Computed values

Within r²SCAN, P diffusion along the Σ5 (210)[001] symmetric tilt grain boundary in fcc Cu (remark: this method missed its lab check) is found to have an Em of the P–vacancy complex on Cu sites, ∥ [001] of 0.82 eV, an Em of the P–vacancy complex on Cu sites, ∥ [1-20] of 1.09 eV, a phosphorus interstitial or interstitialcy migration barrier in the [001] direction of 0.73 eV and a phosphorus interstitial or interstitialcy migration barrier in the [1-20] direction of 1.19 eV.